Simulation summary

[PET-OMat-S+D3(BJ) (machine-learned potential)] monoclinic ordered In0.75Ga0.25Se (No. 6), 2D sheet, 2L: cleaving energy = 0.32 J m⁻²
[SevenNet-l3i5+D3(BJ) (machine-learned potential)] hexagonal BiTeCl (No. 186), 2D sheet, 3L: cleaving energy = 0.28 J m⁻²